Simulation summary

According to r2SCAN+rVV10, a Ca-on-Sr substitution (CaSr) in Sr₂PdCuAs₂ in P6̄m2, No. 187 (1 out of 8) (remark: doubtful) has an electronic density of states near the Fermi level (within about 0.4 eV) of 0.256 states/eV per atom. At the HSE level, a neutral Au vacancy (VAu) (site 3 of 3) in Sr₂MgAu₄Ge₃ in P4̄m2, No. 115 (calculated in a cell of 30 atoms) shows an electronic density of states near the Fermi level (within about 0.4 eV) of 0.353 states/eV per atom. At the GGA-PBEsol level, VRh in Cmmm, No. 65 shows an electronic density of states near the Fermi level (within about 0.4 eV) of 0.916 states/eV per atom. According to rev-vdW-DF2, a neutral Ba vacancy (VBa) (12-fold site) in Ba₆RhSb₂ in P31m, No. 157 (calculated in a cell of 27 atoms) has an electronic density of states near the Fermi level (within about 0.4 eV) of 0.690 states/eV per atom. At the r2SCAN+rVV10 level, Pt₂S₂SeTe in P3m1, No. 156 shows an electronic density of states near the Fermi level (within about 0.4 eV) of 0.211 states/eV per atom. At the HSEsol level, a Ta-on-Ti substitution (TaTi) in Ti₃Ni₄ in R3̄, No. 148 (1 out of 12) shows an electronic density of states near the Fermi level (within about 0.4 eV) of 0.481 states/eV per atom. At the GGA-PBEsol level, an O-on-N substitution (ON) (site 4 of 4) in In₅N₄P in Cm, No. 8 (1 out of 12) shows an electronic density of states near the Fermi level (within about 0.4 eV) of 0.117 states/eV per atom. At the OFR2 level, Ta₃TiC₃Si in Cm, No. 8 shows an electronic density of states near the Fermi level (within about 0.4 eV) of 0.325 states/eV per atom. According to GGA-PBEsol, a neutral Sb vacancy (4-fold site) in CaNiSb2 in P4/nmm (32-atom cell) has an electronic density of states near the Fermi level (within about 0.4 eV) of 0.616 states/eV per atom. At the r2SCAN-L level, YbPdTl in P31m, No. 157 shows an electronic density of states near the Fermi level (within about 0.4 eV) of 0.436 states/eV per atom. At the TASK level, a neutral Sr vacancy (VSr) in SrHfP₂ in R3m, No. 160 (calculated in a cell of 28 atoms) shows an electronic density of states near the Fermi level (within about 0.4 eV) of 0.220 states/eV per atom. At the PBEsol+D3 level, a Sn-on-Cu substitution (SnCu) in Au₂CuAlTe₄ in I4̄2m, No. 121 (1 out of 4) shows an electronic density of states near the Fermi level (within about 0.4 eV) of 0.469 states/eV per atom. At the rVV10 level, HfZr₃Bi₄ in Pmmn, No. 59 shows an electronic density of states near the Fermi level (within about 0.4 eV) of 0.605 states/eV per atom. According to GGA-PBEsol, a neutral Cu vacancy (VCu) (4-fold site) in NaCu₄S₄ in P3̄m1, No. 164 (calculated in a cell of 36 atoms) has an electronic density of states near the Fermi level (within about 0.4 eV) of 0.307 states/eV per atom. At the BEEF-vdW level, 1T-HfTe₂ (remark: doubtful) shows an electronic density of states near the Fermi level (within about 0.4 eV) of 0.239 states/eV per atom. At the HSE level, a Se-on-Te substitution (SeTe) in Sc₅Si₂Te in Fmmm, No. 69 (1 out of 4) shows an electronic density of states near the Fermi level (within about 0.4 eV) of 0.888 states/eV per atom. At the GGA-PBEsol level, TaPt₂ in Pnma, No. 62 shows an electronic density of states near the Fermi level (within about 0.4 eV) of 0.552 states/eV per atom, a Hill shear modulus of 103.6 GPa, an E_VRH of 276.5 GPa, a ν_VRH of 0.335, a polycrystalline longitudinal sound velocity of 4.540 km s⁻¹ and an aggregate shear-wave velocity V_S of 2.264 km s⁻¹. According to r2SCAN+SOC, neutral La on the Pd site (LaPd) (site 3 of 3) in Ca₃La₃Pd₄ in C2, No. 5 (calculated in a cell of 30 atoms) has an electronic density of states near the Fermi level (within about 0.4 eV) of 0.790 states/eV per atom. According to HSE, a neutral Sb-on-Pd antisite (site 1 of 4) in Cr2Pd9Sb in P4/mmm (24-atom cell) has an electronic density of states near the Fermi level (within about 0.4 eV) of 0.460 states/eV per atom, a spin polarisation near the Fermi level of 22.10 % and a largest on-site spin moment of 3.639 μB. According to OFR2, Rh₂Pd₇ in P3̄1m, No. 162 has an electronic density of states near the Fermi level (within about 0.4 eV) of 1.742 states/eV per atom. According to GGA-PBEsol, a neutral Te vacancy (VTe) in HfSbTe in C2/m, No. 12 (calculated in a cell of 30 atoms) has an electronic density of states near the Fermi level (within about 0.4 eV) of 0.287 states/eV per atom. According to GGA-PBEsol, a neutral Cu vacancy (VCu) in ZrCuAl₂ in P4/mmm, No. 123 (calculated in a cell of 32 atoms) has an electronic density of states near the Fermi level (within about 0.4 eV) of 0.436 states/eV per atom. At the GGA-PBEsol level, a neutral O interstitial (Oᵢ) in 6H-BaFeO₃ (calculated in a cell of 30 atoms) shows an electronic density of states near the Fermi level (within about 0.4 eV) of 0.284 states/eV per atom, a spin polarisation near the Fermi level of -38.75 %, a total spin moment m_s of the cell of 19.9 μB and a largest on-site spin moment of 3.391 μB. According to r²SCAN, an As-on-S substitution (As(S)) (next to 2 Mo and 1 V) in a sheet of MoVS₄ (1 out of 24) has an electronic density of states near the Fermi level (within about 0.4 eV) of 0.512 states/eV per atom.